First-principles data

Within scalar-relativistic Hartree-Fock, a single gas-phase pair of neutral Te and Hg atoms (lowest electronic state found, head-on collision, by centre-of-mass energy) (remark: not checked against measurements) is found to have a distance of closest approach (at 1000 eV) of 0.779 Å and a distance of closest approach (at 3000 eV) of 0.571 Å.

a single gas-phase pair of neutral V and Sb atoms (lowest electronic state found, head-on collision, by centre-of-mass energy) was studied in scalar-relativistic MP2 (remark: not checked against measurements), where its distance of closest approach (at 1000 eV) equals 0.611 Å and its distance of closest approach (at 3000 eV) equals 0.428 Å.

Within scalar-relativistic MP2, a single gas-phase pair of neutral Te and W atoms (lowest electronic state found, head-on collision, by centre-of-mass energy) (remark: not checked against measurements; lacks spin-orbit coupling, which matters here; less sure, as one determinant describes the pair poorly) is found to have a distance of closest approach (at 1 eV) of 1.947 Å and a distance of closest approach (at 3 eV) of 1.878 Å.

Within scalar-relativistic PBE0, a single gas-phase pair of neutral Li and Be atoms (lowest electronic state found, head-on collision, by centre-of-mass energy) (remark: not checked against measurements) is found to have a distance of closest approach (at 1000 eV) of 0.1049 Å.